ZrGe (space group Pnma) by SCAN => density of states within about 0.2 eV of the Fermi level 0.220 states/eV per atom
lanthanum lutetium copper oxide LaLuCu₂O₆ (space group R32), external pressure of 4 GPa by r²SCAN => volume 11 Å³/atom
NbW₂S₃Te₃ (space group Cm), biaxially strained by +2.4% in the (100) plane, cell otherwise fixed by r2SCAN+D3(BJ) => density of states within about 0.2 eV of the Fermi level 0.333 states/eV per atom, energy relative to the unstrained cell 11.05 meV/atom, mean in-plane stress, positive in tension 3.156 GPa
pyrite-type tin dioxide, [110], [001] shear strain component = +3.38% by HSE06 => mean distance to the nearest neighbour 2.065 Å, shortest distance from O to its first shell of neighbours 2.053 Å, longest distance from O to its first shell of neighbours 2.109 Å